Simulation summary

r2SCAN ΔSCF on r2SCAN+rVV10 geometries predicts that a C atom (bonded to 3 F and C; one of 2 alike) of intact adsorbed hexafluoroacetylacetone (enol) on clean In0.5Ga0.5As(110) surface (adsorption density 0.69 nm⁻²) (remark: not checked against measurements; the alloy is an ordered stand-in) has an initial-state part of the C 1s shift (relative to C bonded to 3 F and C in gaseous Hhfac, a mean over 2 such atoms) of -0.57 eV.

B3LYP-D4/C-PCM with 12 explicit outer waters gives [MoO(C6H4O2)(C6H5O2)2] dissolved in water (octahedral, singlet, ligand bound by 4 phenolic O and 1 phenolic OH, protonated at coordinated phenolic O and phenolic O; ligand, in any protonation state: catecholate) an average bond distance between Mo and the ligand's phenolic O of 1.937 Å, a mean bond length from Mo to the ligand's phenolic OH of 2.437 Å, a d_avg(Mo=O) of 1.696 Å, a n_HB donated to outer-shell waters of 1 and a number of H-bonds accepted from outer-shell waters of 5.

r2SCAN meta-GGA gives wurtzite GaN doped with 4.17% Cr on the cation sites (cell and ions relaxed to zero stress, single Ga46Cr2N48 SQS cell) (remark: not checked against measurements; the gap is narrow, which makes responses unsure) a c-axis longitudinal acoustic velocity with piezoelectric stiffening of 8.02 km/s.

r2SCAN meta-GGA gives an O atom (bonded to 1 In and 3 Zn; 3.31 Å from the defect) at an O vacancy (charge +2; the missing O was bonded to 2 In and 1 Zn; nearest metals Zn at 2.3 Å, In at 2.3 Å, In at 2.8 Å, In at 3.1 Å and In at 3.2 Å) in amorphous In-Ga-Zn-O (In:Ga:Zn = 2:1:3) (remark: such values missed their lab check; a learned potential made the glass) a ¹⁷O quadrupole coupling constant (C_Q) of -1.60 MHz and an asymmetry parameter η of the electric field gradient tensor of 0.88.

HSE06+rVV10 on r2SCAN+rVV10 geometries predicts that one Y atom on free-standing monolayer 1H-WS2 with O in place of one S of the upper face (remark: not checked against measurements) has an out-of-plane diffusion barrier across the sheet from the top side, from the landing site of 6.26 eV and a permeation barrier through the sheet from the lower side, relative to the adsorption site where the atom lands of 4.72 eV.

binary-encounter-Bethe (BEB) theory on G0W0 levels//ωB97X-D3(BJ) predicts that gaseous Ta(NEtMe)2 (name: bis(ethylmethylamido)tantalum) (remark: not checked against measurements) has a σ_max (total electron-impact ionization) of 31.0 Å² and a position of the maximum in the electron ionisation cross-section of 66 eV.

TASK gives a Si vacancy near the interface of Si2N2O on Si(001) (5.0 Å into the Si from interface 2, at a site bonded to 4 Si) (remark: one site in one model; one charge is only metastable; a nearby site is lower; a lower state of another sort isn't counted; its rebonding leaves an atom further out short of a bond; not converged with the cell's size; the same calculation in HSE06 missed its lab check) a +2/+1 trap level above the silicon valence band edge of -0.32 eV and a +1/0 trap level above the silicon valence band edge of -0.46 eV.

r2SCAN+rVV10 gives the reaction O-H* + ZnEt2 → O-ZnEt* + C2H6 (first ligand exchange) on hydroxylated monoclinic ZrO2(001), with 7.5 bridging OH per nm² (periodic cell with a 1.07 nm² cross section) a saddle-point distance R(H···C) of the bond formed in the reaction of 1.44 Å, a saddle-point distance R(Zn···O) of the bond formed in the reaction of 3.03 Å, a TS bond length of the scissile O-H bond of 1.23 Å, a TS bond length of the scissile Zn-C bond of 2.13 Å and a TS imaginary frequency (lower bound) of 1118 cm^-1.

PBEsol ΔSCF on r2SCAN+rVV10 geometries gives a surface S atom (bonded to H and Ge, and to In of the adsorbate; 0.2 Å below the adsorbate-free surface's top heavy atom) beside the adsorbed product of the step S-H* + InMe3 → S-InMe2* + CH4 on Ge(100)-(2×1), with one SH and one H on each dimer, and every SH on the same side of the row (coverage 0.78 per nm²) (remark: its lab check passed, but had no case like this; the product may have lower forms) a S 2p3/2 binding energy (referenced to the vacuum level of the adsorbate-free surface, calibrated to one measured line) of 167.79 eV.

PBEsol ΔSCF on r2SCAN+rVV10 geometries predicts that an N atom (bonded to 2 C and Sn; one of 2 alike) of intact adsorbed Sn(NMe2)4 on HfO2(-111) (monoclinic, fluorinated, F coverage 18.3 nm⁻²) (adsorption density 0.76 nm⁻²) (remark: its lab check passed, but had no case like this; the surface is metastable, as it has a lower form; a bond of the surface opens) has a N 1s binding energy (referenced to the vacuum level of the adsorbate-free surface, calibrated to one measured line) of 405.71 eV.

HSE06 hybrid DFT predicts that Co adatom on a freestanding 1T-phase SnS2 monolayer (remark: such sites, shapes and spins missed their lab check) has a h_Co above the outer atomic plane (q = +1) of 0.44 Å, a Bader charge on Co (q = +1) of 0.68 e, a net magnetic moment from spin at q = 0 of 3 μ_B, a d_NN(Co–S), q = 0 of 2.30 Å, a h_Co above the outer atomic plane (q = 0) of 0.39 Å and a Bader charge on Co (q = 0) of 0.76 e.

r2SCAN meta-GGA gives brittle cleavage parallel to the (101) crystallographic plane of TiSi [Pnma] (FeB type structure in the b < c < a setting, separation across a 0.38 Å gap, Ti/Ti terminations) (remark: r2SCAN probably overstates the clean faces' magnetism) a decohesion stress at 1.4 Å opening without atomic relaxation of 18.2 GPa, a decohesion stress at 1.9 Å opening without atomic relaxation of 9.70 GPa, a decohesion stress at 2.6 Å opening without atomic relaxation of 4.79 GPa and a decohesion stress at 3.6 Å opening without atomic relaxation of 1.92 GPa.

PBEsol on HSE06 geometries predicts that a complex of carbon-site sulfur and silicon-site magnesium in 4H-SiC (4H polytype, charge +1, spin 1/2, on the quasi-cubic site of C and the quasi-cubic site of Si, about C1 symmetry, nucleus: Si with 4 C at 1.87 to 1.91 Å, 1.87 Å from the atom with the most spin) has a spin density integrated over the atom's Voronoi cell of 0.008 electrons.

r2SCAN meta-GGA gives an O atom (bonded to 1 In and 2 Ga; 3.15 Å from the defect) at an O vacancy holding one H (charge -1; as H on metal; the missing O was bonded to 2 In, 1 Ga and 1 Zn; nearest metals Ga at 1.9 Å, Zn at 2.1 Å, In at 2.2 Å, In at 2.4 Å and In at 3.6 Å) in amorphous In-Ga-Zn-O (In:Ga:Zn = 3:2:1) (remark: such values missed their lab check; a learned potential made the glass; it may ionize in a larger cell; metals trap two of the electrons, and in HSE06 such forms are almost never as stable as charge +1; the sign means little, as η is near 1) a ¹⁷O quadrupole coupling constant (C_Q) of 4.27 MHz and an asymmetry parameter η of the electric field gradient tensor of 0.95.

DD-PBE0 on HSE06 geometries predicts that a complex of hafnium-site tungsten and oxygen-site carbon in ordered Hf0.5Zr0.5O2 [Pc] (polar orthorhombic phase, Hf and Zr in alternate (001) planes, charge +1, spin 1/2, on the O site with 2 Hf and 1 Zr at a mean 2.11 Å, about C1 symmetry, nucleus: O with 1 Hf at 2.14 Å, 2 Zr at 2.17 to 2.30 Å, 1 W at 2.18 Å and 1 O at 2.44 Å, 2.59 Å from the atom with the most spin) (remark: this charge is never the stable one) has an isotropic hyperfine parameter a for ¹⁷O of -30.7 MHz, a uniaxial hyperfine constant b of the oxygen-17 nucleus (A∥ = a + 2b) of -11.1 MHz, a ¹⁷O quadrupole coupling constant of -3.50 MHz and a spin density integrated over the atom's Voronoi cell of 0.071 electrons.

LAK on r2SCAN geometries predicts that an O atom (bonded to 2 In and 1 Zn; 3.94 Å from the defect) at an O vacancy (charge +2; the missing O was bonded to 3 Ga; nearest metals Ga at 1.6 Å, Ga at 2.1 Å, Ga at 2.7 Å, Ga at 2.7 Å and In at 3.2 Å) in amorphous InGaZnO4 generated with a cooling rate of 3 K/ps (remark: such values missed their lab check; a learned potential made the glass; includes a lasting rearrangement of the glass) has a ¹⁷O quadrupole coupling constant (C_Q) of 5.79 MHz.